We ran r²SCAN on RuAl12 in Im-3 and found that its CIE L* is 88, its a* (CIELAB colour) is 1, its CIELAB yellow-blue coordinate b* is -1 and its colour coordinate C* (CIELAB) is 1.